DFT results

Within DFT-LDA, (Sr, H) co-doped rutile TiO2 (1 Ti-site Sr and 2 interstitial H in 16 f.u.) (energetically most favorable arrangement found, stress-free (P1), referred to the ideal rutile cell with a ≤ b) (remark: not checked against measurements; the rutile cell can't hold a distortion that may lower it; undoped rutile TiO2 comes out much too soft; includes local shifts around the defects) is found to have an average polar displacement of Ti along a of 0.001 Å, a mean polar off-centring of titanium along the b axis of 0.030 Å, an average polar displacement of Ti along c of 0.002 Å and a polarization estimated from nominal ionic charges of 7.2 μC cm⁻².
A Co atom occupying an Al lattice site (Co_Al) in gallium aluminum nitride (GaAl7N8) (Cm, monoclinic) (alloy with ordered site occupancy, 2a crystallographic site with 4 adjacent nitrogen atoms, 1.90 Å away on average) was studied in DD-RSH-CAM (remark: this method missed its lab check), where its highest stable charge q equals 1 e and its lower limit of the stable charge states equals -1 e.
The C–C interstitial–interstitial complex in copper (Fm-3m, cubic) (supercell: 108 sites, separation: 2.83 Å, shared host neighbors: 2, Cu neighbors of each C: 6) was studied in RPBE on rescaled r2SCAN geometries (remark: not checked against measurements), where its binding energy of the complex (positive if association is favoured) equals -0.308 eV.
The etch step (*Si)SiHF2 + HCl(g) → *SiH + SiHClF2(g) (HCl breaking the last Si-Si back bond) on H-terminated Si(111) (one H per surface Si atom) (A_cell = 1.15 nm²) was studied in r2SCAN+rVV10, where its Si-Cl distance at the transition state (a bond that the reaction forms) equals 2.55 Å, its Si-H distance at the transition state (a bond that the reaction forms) equals 1.82 Å, its chlorine–hydrogen separation in the transition state for the bond that breaks equals 1.70 Å, its TS bond distance of the Si–Si bond cleaved in the reaction equals 2.61 Å and its lower limit on the imaginary-mode frequency ν_i at the saddle point equals 734 cm⁻¹.
Within LAK on r2SCAN geometries, an O atom (bonded to 1 In and 2 Ga; 3.02 Å from the defect) at interstitial H (charge -1; as H on metal; nearest metals Ga at 1.6 Å, Zn at 2.5 Å, Zn at 2.8 Å, Ga at 3.1 Å and Ga at 3.2 Å) in InGaZnO4 (amorphous, quench rate = 270 K/ps) (remark: such values missed their lab check; a learned potential made the glass; usually not the lowest form at this charge) is found to have a ¹⁷O NMR quadrupolar coupling parameter C_Q of 4.41 MHz.
Within optB88-vdW//rev-vdW-DF2, the reaction cyclo[CCCHCH(O)CHCH]* + O* → cyclo[CCCCHCH(O)CH]* + OH* on Mo(110) (remark: the same calculation in rev-vdW-DF2 missed its lab check) is found to have an activation barrier from reactants adsorbed at infinite separation of 2.22 eV.
Within LAK on r2SCAN geometries, an In atom (neighbours O at 2.08, 2.12, 2.15, 2.20 and 2.23 Å; H at 2.22 Å; nearest metal Zn at 2.93 Å; 2.22 Å from the defect) at interstitial H (charge 0; as H on metal; nearest metals Zn at 1.7 Å, In at 2.2 Å, Zn at 2.3 Å, In at 2.6 Å and Zn at 2.9 Å) in a-InZnO (In:Zn = 1:1) (remark: a learned potential made the glass; the structure isn't a minimum in HSE06; this form is never the stable one in HSE06) is found to have an integrated s spin density within the atom's PAW sphere of -0.005 electrons, a p-projected spin density integrated over the atomic PAW sphere of -0.002 electrons and a d-orbital spin population in the atom's PAW sphere of 0.008 electrons.
Within RPBE//r2SCAN+rVV10, the reaction GeH4(g) → GeH3* + H* (dissociative adsorption) at the two atoms of one dimer (bare Si and bare Si) on clean Si0.75Ge0.25(001)-(2×1) strained to Si (−1.0%) (in-plane supercell area 2.36 nm²) (remark: not checked against measurements; one random arrangement of the alloy) is found to have an E_ads before reaction (negative = bound) of 0.01 eV and an energy of the product relative to the separated reactants of -1.72 eV.
the gas-phase dissociative ionization e⁻ + Zr(OEt) → Zr + OEt⁺ (rearranged) + 2 e⁻ was studied in ωB97M-V//ωB97X-D3(BJ) (remark: not checked against measurements; an atom's spin-orbit lowering may be too small), where its reaction threshold energy from thermochemistry at 0 K equals 10.99 eV.
orthorhombic (oIII, Pca2_1) Hf0.5Zr0.5O2 with 1.56% of its oxygen sites left vacant without charge compensation ((111) thin film under 0% epitaxial strain, equal biaxial, one Hf16Zr16O63 SQS supercell, single-domain, Cartesian 1 along the longest lattice vector of the polar cell, 3 along +P with fluorite as the zero of polarization) was studied in r2SCAN meta-GGA (remark: not checked against measurements), where its C44 equals 91 GPa, its C55 equals 88 GPa and its C66 equals 129 GPa.
Within PBE0-D3(BJ)//ωB97X-D3(BJ), the gas-phase dissociative electron attachment e⁻ + Hacac → acac⁻ + H (parent molecule: acetylacetone (enol), acac: the neutral radical of the acetylacetonato ligand) (remark: not checked against measurements) is found to have a reaction threshold energy from thermochemistry at 0 K of 1.31 eV.
Within HISS, the fluorine-on-oxygen substitutional defect in amorphous indium-gallium-zinc oxide (In:Ga:Zn molar ratio of 1:3:2) (O site with Ga–O bonds of 1.84 and 2.01 Å and Zn–O bonds of 1.98 and 2.16 Å before substitution) (remark: a learned potential made the glass; not checked against measurements; one site in one model) is found to have a reaction energy ΔE for V_O (charge 0) + ½F2 → filled site (charge +1) with E_F at the conduction band minimum (negative if favourable) of -3.98 eV and a reaction energy ΔE for V_O (charge +2) + ½F2 → filled site (charge +1) with E_F at the conduction band minimum (negative if favourable) of -4.51 eV.
the gas-phase silylation PtCl2(CO)2 + Si2H6 → Pt(SiH3)Cl(CO)2 + SiH3Cl was studied in r2SCAN-D4//ωB97X-D3(BJ) (remark: not checked against measurements), where its enthalpy change of the reaction at 298 K equals -97.9 kJ mol⁻¹.
an isolated Li⁰–Tl⁰ atom pair (lowest-lying state found, measured from the free-atom dissociation limit) was studied in scalar-relativistic Hartree-Fock (remark: not checked against measurements; lacks spin-orbit coupling, which matters here), where its V(r = 2.2 Å) equals 0.416 eV and its V(r = 2.4 Å) equals 0.000 eV.
Within scalar-relativistic MP2, an isolated V⁰–Ge⁰ atom pair (most stable electronic state found within the spin-unrestricted approach) (remark: unlike r2SCAN's) is found to have a net number of unpaired spins at a separation of 1 Å of 3, a net number of unpaired spins at a separation of 1.1 Å of 1, a net number of unpaired spins at a separation of 1.5 Å of 1 and a net number of unpaired spins at a separation of 1.8 Å of 1.
gaseous SiHFBr (name: bromofluorosilyl radical) was studied in ωB97M-V//ωB97X-D3(BJ), where its r.m.s. radius of the orbital that loses an electron on vertical ionisation equals 1.7 Å.